DFT results

compound; space group; case; functional; result
HgSb2S4; C2/m; -; DFT (PBEsol); minimum optical phonon frequency ω_min at the Γ point (imaginary modes negative) 19.92 1/cm
rhombohedral As1 Li1 Sn1; R-3m, #166; -3% biaxial strain in the (10-10) plane, other dimensions held; PET-OMAD-S (machine-learned potential); minimum optical phonon frequency ω_min at the Γ point (imaginary modes negative) 71.22 1/cm
HfSiC2; P63mc; at 10 GPa; DFT (PBEsol); minimum optical phonon frequency ω_min at the Γ point (imaginary modes negative) 33.51 1/cm
trigonal Al8 Cu1 Rh1 W2; P312, #149; -; DFT (PBEsol); "minimum optical phonon frequency ω_min at the Γ point (imaginary modes negative) 96.10 1/cm; ρ_ab (phonon-limited, 300 K) 92.23 μΩ·cm; phonon-limited resistivity along the c axis at 300 K 95.93 μΩ·cm; λ_ep 0.583; mean free path l_e of conduction electrons at 300 K 3.980 nm"
rhombohedral As2 In5 N1 P2; R3m, #160; at 3 GPa; r2SCAN meta-GGA; minimum optical phonon frequency ω_min at the Γ point (imaginary modes negative) 30.53 1/cm
orthorhombic Co2 Ir3 Rh1 Ta2; Fmmm, #69; -; DFT (PBEsol); minimum optical phonon frequency ω_min at the Γ point (imaginary modes negative) 68.37 1/cm
A15 Nb₃Au; -; +3% biaxial strain in the (111) plane, other dimensions held; HISS; minimum optical phonon frequency ω_min at the Γ point (imaginary modes negative) 65.49 1/cm
rocksalt barium monoxide; Fm-3m, #225; +1% biaxial strain in the (001) plane, other dimensions held; PET-OMat-S (machine-learned potential); minimum optical phonon frequency ω_min at the Γ point (imaginary modes negative) 64.04 1/cm